Calculations on WF6 adsorbed on α-quartz SiO2(0001) with 9.7 F per nm² (coverage 0.70 per nm², intact) with r²SCAN+rVV10 yield a deformation energy of the surface of 0.01 eV, a deformation energy of the adsorbate of 0.00 eV, an interaction energy of the deformed adsorbate and surface of -0.33 eV and a nonlocal dispersion term of the adsorption energy of -0.21 eV.